Computed values

Calculations on an O atom (bonded to 2 In and 1 Ga; 2.83 Å from the defect) at interstitial H (charge -1; as H on metal; nearest metals In at 1.9 Å, In at 2.0 Å, In at 3.6 Å, In at 3.7 Å and In at 3.7 Å) in low-density amorphous InGaZnO4 (5.53 g/cm³) with LAK on r2SCAN geometries (remark: such values missed their lab check; a learned potential made the glass; usually not the lowest form at this charge) yield a ¹⁷O C_Q of 3.84 MHz.
With r²SCAN, we obtain for an O atom (bonded to 2 In and 1 Ga; 3.11 Å from the defect) at interstitial H (charge +1; as a hydroxyl; nearest metals Ga at 2.3 Å, Zn at 2.7 Å, In at 2.7 Å, Ga at 2.9 Å and In at 2.9 Å) in amorphous In-Ga-Zn oxide (In:Ga:Zn = 1:3:2) (remark: such values missed their lab check; a learned potential made the glass) a ¹⁷O C_Q of 5.76 MHz and an asymmetry η_Q of the quadrupole coupling tensor of 0.22.
With r²SCAN, we obtain for an O atom (neighbours Zn at 2.00 Å (which has 5 O), In at 2.10 Å (4 O), In at 2.30 Å (5 O), In at 2.31 Å (5 O); 2.6 Å from the defect) at an O vacancy (charge 0; the missing O was bonded to 1 In, 1 Ga and 1 Zn; nearest metals Ga at 1.6 Å, Zn at 1.7 Å, In at 2.3 Å, In at 3.0 Å and Zn at 3.1 Å) in amorphous indium gallium zinc oxide with an atomic ratio of In:Ga:Zn = 4:2:3 (remark: such values missed their lab check; a learned potential made the glass) a ¹⁷O C_Q of -3.29 MHz and an asymmetry η_Q of the quadrupole coupling tensor of 0.33.
Calculations on an O atom (bonded to 4 In; 3.02 Å from the defect) at an O vacancy holding one H (charge -1; as H on metal; the missing O was bonded to 1 In and 3 Zn; nearest metals In at 1.9 Å, Zn at 1.9 Å, Zn at 2.3 Å, Zn at 2.4 Å and Zn at 3.6 Å) in non-crystalline In-Zn oxide of metal composition In:Zn = 1:2 with r²SCAN (remark: such values missed their lab check; a learned potential made the glass; it may ionize in a larger cell; metals trap two of the electrons, and in HSE06 such forms are almost never as stable as charge +1) yield a ¹⁷O C_Q of 1.84 MHz and an asymmetry η_Q of the quadrupole coupling tensor of 0.59.